Calculated properties

Q: What does DD-PBE0 on HSE06 geometries give for Ge on Al's site next to Li on Al's site in wurtzite AlN (space group P63mc) (charge +1, spin 1, about C1 symmetry, nucleus: Al with 4 N at 1.86 to 1.90 Å, 4.61 Å from the atom with the most spin) (remark: the ground state is unsure; the isotropic part lacks core polarization)?
A: The ²⁷Al Fermi contact coupling A$_{iso}$ is -13.9 MHz and the ²⁷Al dipolar hyperfine coupling b (A$_{∥}$ = a$_{iso}$ + 2b) is 0.61 MHz.